{"compound": "reaction Ir(acac)(CO)2(g) + N2H4(g) → Ir(s) + 1/2 C2H4(g) + 2 HCN(g) + 4 CO(g) + 7/2 H2(g)", "system": "acac: acetylacetonate", "method": "ωB97M(2) with measured sublimation enthalpies", "remark": "the same calculation in ωB97M-V missed its lab check", "reaction enthalpy ΔH at T = 298 K [eV]": 5.08}
{"compound": "gas-phase reaction BiMe2(CF3) → BiMe2 + CF3", "method": "a collision-limit estimate on r²SCAN-D4//PBE0-D3(BJ)", "remark": "not checked against measurements", "log₁₀ of the upper-bound high-pressure-limit rate coefficient in s⁻¹ at 200 °C": -4.1, "log₁₀ of the upper-bound high-pressure-limit rate coefficient in s⁻¹ at 300 °C": -0.1, "log₁₀ of the upper-bound high-pressure-limit rate coefficient in s⁻¹ at 400 °C": 2.6}
{"compound": "asymmetric Σ3 (55-1)/(117) [1-10] tilt boundary in diamond-cubic germanium", "method": "HSE06", "remark": "not checked against measurements; may depend on the cell's size", "specific grain boundary energy [J m⁻²]": 0.454}
{"compound": "gas-phase reaction BiH2(OiPr) → BiH3 + Me2CO", "method": "r²SCAN-D4//PBE0-D3(BJ)", "remark": "not checked against measurements", "reaction enthalpy change, ΔH_rxn (298 K) [kJ mol⁻¹]": 42.1}
{"compound": "SiCl(CH3)3(ads) → SiCl(CH3)2(ads) + CH3(ads) on Ru(0001)", "method": "rev-vdW-DF2", "remark": "not checked against measurements", "reaction energy with each species adsorbed separately [eV]": -1.07}
{"compound": "P-3m1 Pt2Al3(01-12) with 15.9 O atoms per nm², deposited at random and annealed", "system": "mean over 2 configurations, 151 Å² surface unit cell", "method": "r²SCAN + Boltzmann transport", "remark": "this method missed its lab check on pure metals", "degree of diffuse electron scattering, 1 - p (0 when purely specular)": 0.882, "dρ/d(1/t) per surface in the thick-film limit, averaged over transport directions [μΩ cm nm]": 25.47, "resistivity increase due to surface scattering times film thickness, per surface, for thick films carrying current along [2-1-10] [μΩ cm nm]": 19.95, "resistivity increase due to surface scattering times film thickness, per surface, for thick films carrying current along [01-1-1] [μΩ cm nm]": 31.01}
{"compound": "heavily doped InGaZnO4 (R3m) in which 3.1×10²¹ cerium atoms per cm³ replace 25% of the indium atoms", "system": "layered Ga/Zn ordering, periodically repeated neutral impurities, r2SCAN lattice of the pure host crystal, spin-orbit coupling not included", "method": "LAK on r²SCAN geometries", "remark": "not checked against measurements; dopant states pin the Fermi level, so the carrier count is an estimate", "band velocity relative to the undoped band's (corrected for the array's band folding, conduction band, at the level that 0.5 electrons per dopant would reach)": 1.01, "spectral weight kept by the unfolded band (conduction band, at the level that 0.5 electrons per dopant would reach) [%]": 89, "share of the band on Ce (conduction band, at the level that 0.5 electrons per dopant would reach) [%]": 2.3, "share of the band on the replaced atom before doping (conduction band, at the level that 0.5 electrons per dopant would reach) [%]": 6.1}
{"compound": "surface reaction Ni(PF3)4_ads → Ni(PF3)3_ads + PF3_ads on NiSi2(111), Si termination", "method": "harmonic transition-state theory on RPBE//rev-vdW-DF2", "remark": "only an estimate, as no saddle converged; the reactant is unbound in this method, so this means little", "200 °C forward rate constant, log10(k/s⁻¹)": -4.9, "300 °C forward rate constant, log10(k/s⁻¹)": -1.8, "400 °C forward rate constant, log10(k/s⁻¹)": 0.4}
{"compound": "gas-phase dissociative ionization e⁻ + SiMe(OEt)3 → SiMe(OEt)2⁺ + OEt + 2 e⁻", "method": "PBE0-D3(BJ)//ωB97X-D3(BJ)", "remark": "not checked against measurements; a structure keeps a stray imaginary mode", "thermodynamic energy threshold E_thr at 0 K [eV]": 10.72}
{"compound": "glassy InGaZnO4", "system": "Zn atom (bonded to 5 O; 2.63 Å from the defect) at interstitial H (charge +1; as a hydroxyl; nearest metals Zn at 2.5 Å, Ga at 2.5 Å, In at 2.6 Å, Zn at 2.6 Å and In at 2.9 Å)", "method": "LAK on r²SCAN geometries", "remark": "such values missed their lab check; a learned potential made the glass; includes a lasting rearrangement of the glass", "nuclear quadrupole coupling constant C_Q of ⁶⁷Zn [MHz]": 31.4}
{"compound": "unmodified TiN (100) surface", "system": "ordered monolayer of the phosphonic acid C11H25O3P (R-PO(OH)2 → RPO3H* + ½ H2, R = undecyl), coverage 3.2 molecules nm⁻², 2 per surface cell", "method": "rev-vdW-DF2", "remark": "not checked against measurements", "energy of reaction per attached molecule starting from the unfunctionalised substrate and the gas (negative if downhill) [eV]": -3.83, "area-normalised energy of reaction between the uncoated substrate and the vapour (negative when exothermic) [eV/nm²]": -12.3, "work function of the bare surface [eV]": 3.18}
{"compound": "reaction MoO(PhEt)* → MoO* + PhEt* on Mo(321)", "system": "PhEt: ethylbenzene", "method": "RPBE//rev-vdW-DF2", "remark": "this method puts whole depositions too far uphill", "reaction energy with each species adsorbed separately [eV]": -0.15}
{"compound": "SiO2/Si(001) interface", "system": "Si dangling bond (backed by three Si, a model of the Pb1 centre) near the interface, located in Si, interface 2 at a distance of 0.7 Å", "method": "r²SCAN", "remark": "one site in one model; the same calculation in HSE06 failed its lab check", "thermodynamic transition level ε(0/-1) relative to the Si valence band maximum [eV]": 0.69}
{"compound": "an interstitial O2 molecule in amorphous In-Zn oxide (In:Zn = 2:1)", "system": "at a site beside a void where it rests at charge 0 as a triplet O2 molecule, with O bonded to Zn at 2.18 Å, In at 2.62 Å, and O bonded to In at 2.59 Å", "method": "r²SCAN", "remark": "a learned potential made the glass; not checked against measurements, and a related check on crystals missed; one site in one model; includes a lasting rearrangement of the glass; in a larger cell the conduction band may take its electrons", "correlation energy U including structural relaxation [eV]": 0.71}
{"compound": "W", "space_group": "Im-3m", "system": "Mn on W's site", "method": "r²SCAN + defect scattering theory", "remark": "spin-orbit coupling would change it; it's magnetic in only some functionals", "specific residual resistivity (dilute limit) [μΩ cm per at.%]": 4.49}
{"compound": "hydroxylated m-ZrO2(-111) with 4.5 × 10¹⁴ bridging OH/cm²", "system": "H2 adsorbed on a full inhibitor layer of butylphosphonic acid (bound by BuPO3H2 + OH* → PC4H10O3* + H2O; 4.5 per nm²), lateral cell area 1.33 nm², under 10 Pa of gas", "method": "transition-state theory on optB88-vdW//r²SCAN+rVV10", "remark": "r2SCAN+rVV10 missed its lab check on layers' densities and losses; the reference surface relaxed to a lower form", "log10 of the equilibrium site occupancy (fraction of sites) by the intact molecule at 250 °C, neglecting reactions": -6.3}
{"compound": "SiH3Cl adsorbed on the (131) surface of C54-phase TiSi2 with mixed Si/Ti termination (lattice parameters a < b < c)", "method": "rev-vdW-DF2", "remark": "some starts fell apart, so it may be short-lived", "ZPE change on adsorption [eV]": -0.01, "net Bader charge of the adsorbate [e]": -0.79, "change in work function due to adsorption of one adsorbate per 1.11 nm² [eV]": 0.30, "top harmonic vibrational frequency of the adsorbed species [1/cm]": 2136}
{"compound": "interstitial H atom in the vicinity of the a-Al2O3/a-In3GaZn2O8 interface", "system": "5.8 Å inside a-Al2O3 from interface 1, coordinated by 1 O (q = +1) or 2 Al (q = -1)", "method": "HSE06", "remark": "one site in one model; its depth differs with its charge", "total spin magnetic moment (q = -1) [μB]": 0.00, "distance from the H atom to its nearest bonded neighbor, Al, in the -1 charge state [angstrom]": 1.649, "Q(H) from IAO analysis, charge state -1 [e]": -0.31}
{"compound": "periclase (magnesia)", "system": "complex formed by a B substitutional on Mg and an O vacancy defect, lowest-energy structure taken separately for each charge", "method": "r²SCAN", "remark": "not checked against measurements", "trace of the relaxation volume tensor for q = +1, E_F at the VBM [Å3]": 3.4, "relaxation volume in charge state +1 with the Fermi level at the conduction band minimum [Å3]": 13.2, "lower bound over defect orientations of the formation energy change per unit tensile biaxial strain in the (001) plane, charge +1, Fermi level at VBM [meV/%]": -53, "(dE_f/dε_∥)_max over orientations, (001) biaxial strain, tension positive, q = +1, E_F = E_VBM [meV/%]": -41, "minimum ∂E_form/∂ε over orientations, uniaxial tension along [110] with lateral relaxation, charge state +1, Fermi level at E_v [meV/%]": -51, "upper limit over orientations of the formation energy vs. tensile strain slope, uniaxial stress along [110], charge +1, Fermi energy at the valence band edge [meV/%]": 12}
{"compound": "amorphous In-Ga-Zn-O (In:Ga:Zn = 5:1:3)", "system": "O atom (neighbours Zn at 2.01 Å (which has 4 O), In at 2.11 Å (5 O), In at 2.17 Å (7 O), In at 2.30 Å (6 O); 2.51 Å from the defect) at an O vacancy (charge +2; the missing O was bonded to 2 In and 1 Zn; nearest metals Zn at 2.0 Å, In at 2.4 Å, In at 2.5 Å, In at 3.4 Å and In at 3.5 Å), spectrum broadened by 1 eV, photon energies calibrated using the experimental ZnO peak", "method": "r²SCAN with a full core hole", "remark": "such values missed their lab check; a learned potential made the glass", "E_onset (O K-edge, σ = 0.25 Mb) [eV]": 531.60, "O K-edge XAS intensity-weighted average energy (IWAE, 528–548 eV) [eV]": 538.16, "X-ray absorption peak energy E_p (O K edge, 1st of 3 peaks) [eV]": 534.0, "O K-edge absorption peak energy (2nd of 3 peaks) [eV]": 539.3, "energy of the 3rd of 3 peaks in the O K-edge XAS spectrum [eV]": 545.2}
{"compound": "a shorted capacitor of polar (Pca21) Hf0.5Zr0.5O2 (001) between Mo(110) electrodes", "system": "8 cation planes thick, ordered alloy, bcc Mo strained to fit the film, abrupt single-domain model, polarization counted from cubic fluorite, with Y in place of all the outermost cations and 1/2 O removed for each outermost cation at its top interface, polarized away from the top interface", "method": "RPBE on r²SCAN+rVV10 geometries", "remark": "not checked against measurements", "E_z in the film (+z along the out-of-plane polarization) [MV/cm]": -9.1}
{"compound": "the transition state of the gas-phase ligand exchange TaBr5 + AlH3 → TaHBr4 + AlH2Br", "system": "singlet path, step 2 of 2", "method": "ωB97X-D3(BJ)", "Al-Br internuclear distance for the bond formed in going from reactants to products [angstrom]": 2.39, "Al-Br Mayer bond order (bond formed by the reaction)": 0.71}
{"compound": "Sc at the Σ5 (210)[001] symmetric tilt grain boundary in fcc Cu", "system": "1.17 solute atoms per nm²", "method": "r²SCAN", "remark": "this method missed its lab check", "min. E_seg, E(most stable segregation site) − E(most stable site in bulk Cu) [eV]": -0.89}
{"compound": "amorphous In-Ga-Zn-O (In:Ga:Zn = 1:2:1)", "system": "O atom (of a hydroxyl; neighbours Ga at 1.88 Å (which has 4 O), Ga at 2.04 Å (5 O); H at 0.966 Å; 0.97 Å from the defect) at interstitial H (charge -1; as a hydroxyl; nearest metals Ga at 2.5 Å, Ga at 2.6 Å, Ga at 2.9 Å, Ga at 3.0 Å and Zn at 3.2 Å)", "method": "LAK ΔSCF on r²SCAN geometries", "remark": "a learned potential made the glass; metals trap two of the electrons, and in HSE06 such forms are almost never as stable as charge +1; without the cell's charged background, about 0.2 eV higher per unit of positive charge", "E_B(O 1s) − ⟨E_B(O 1s, defect-free film)⟩ [eV]": 1.88}
{"compound": "wurtzite GaN with In on 25% of the cation sites", "system": "stress-free, one quasi-random Ga36In12N48 cell, uniform polarization reversal through the layered hexagonal structure", "method": "PBEsol", "remark": "not checked against measurements", "ΔE_sw (switching barrier) [meV per formula unit]": 422.9, "energy of the switched state referenced to the as-built state, dopants staying on the same sites [meV per formula unit]": 0.6, "c-axis spontaneous polarization, half the polarization change on switching [μC/cm²]": 126.0}
{"compound": "Cu at the Ir(111)/β-Si3N4(0001) coincidence interface", "system": "interfacial solute density of one atom per 1.60 nm², 25:3 surface cells in coincidence at 30°, Si3N4 side strained by 3.2% and 3.2%", "method": "r²SCAN", "remark": "this method missed its lab check; an idealized interface, with no sites tried inside the Si3N4; may not be fully relaxed; includes a transfer of charge that parted faces wouldn't have", "Δ(2γ_int) per solute atom in the Rice-Wang model, solute on the Si3N4 fracture surface (negative = embrittling) [eV]": 1.16, "ΔW_sep (solute on the Si3N4 fracture surface) [J m⁻²]": 0.12}
{"compound": "hexagonal SiC (silicon carbide)", "space_group": "P6_3mc, hexagonal", "system": "substitutional Hf on the Si site at the (3,1) single Shockley stacking fault on the (0001) plane, 4H, Zhdanov notation read toward the Si face, charge state 0, relative to the same defect on the bulk cubic site", "method": "HSE06 on r²SCAN geometries (VASP)", "remark": "not checked against measurements", "relative energy of the site in a cubic-stacked layer 0.9 Å from the fault centre towards the anion-terminated face [eV]": 0.209, "site energy at 1.6 Å from the fault center toward the cation face (hexagonal stacking) [eV]": 0.193, "site energy at 4.1 Å from the fault center toward the cation face (hexagonal stacking) [eV]": -0.011}
{"compound": "Be/O co-substituted wurtzite AlN (8.33% of cation sites Be, 8.33% of anion sites O)", "system": "stress-free, Al44Be4N44O4 SQS supercell, one configuration, monodomain", "method": "LDA", "remark": "not checked against measurements", "stiffness matrix element C11 [GPa]": 347, "stiffness matrix element C12 [GPa]": 116, "stiffness matrix element C13 [GPa]": 98, "stiffness matrix element C33 [GPa]": 356, "stiffness matrix element C44 [GPa]": 110}
{"compound": "gaseous ZnMe(SiH3)", "system": "name: methyl(silyl)zinc", "method": "ωB97M-V//ωB97X-D3(BJ)", "remark": "the ion is at best metastable", "Zn-centred 4s character of the orbital holding the additional electron in the structurally relaxed anion [%]": 30, "Si-centred 3p character of the orbital holding the additional electron in the structurally relaxed anion [%]": 11, "C-centred 2p character of the orbital holding the additional electron in the structurally relaxed anion [%]": 6, "H-centred 1s character of the orbital holding the additional electron in the structurally relaxed anion [%]": 5, "Si-centred 3s character of the orbital holding the additional electron in the structurally relaxed anion [%]": 5, "proportion of the additional electron's orbital in the relaxed negative ion not described by the free atoms' occupied shells [%]": 40}
{"compound": "cubic Ag2LiGe", "space_group": "Fm-3m, cubic", "system": "r2SCAN-optimized geometry", "method": "LAK + Boltzmann transport with a constant mean free path", "remark": "the same calculation in r2SCAN missed its lab check", "ordinary Hall coefficient for ω_cτ ≪ 1 at 295 K (R_H < 0 for electrons) [×10⁻¹⁰ m³/C]": 2.07}
{"compound": "amorphous In-Ga-Zn-O (In:Ga:Zn = 1:1:2)", "system": "Ga atom (bonded to 4 O at 1.82 to 1.88 Å), non-defective cell, melt-quench realization 4", "method": "r²SCAN", "remark": "such values missed their lab check; a learned potential made the glass", "⁷¹Ga quadrupole coupling C_Q (eQV_zz/h) [MHz]": -14.5, "asymmetry parameter of the nuclear quadrupole interaction": 0.73}
{"compound": "the aqueous cleavage of the Si-N bond of Si(NHSiH3)2(OH)-NHSiH3 (a cluster model of silicon nitride) by water (helped by H3PO4)", "system": "3 further explicit waters, etchant at 1 mol/L, associative path", "method": "PBE0-D3(BJ)/SMD//B3LYP-D4", "remark": "this method missed its lab check; the vibrations don't confirm a saddle", "ΔG of TS5 (Si–O cleavage) vs. separated reactants at 25 °C [kJ mol⁻¹]": 51.8}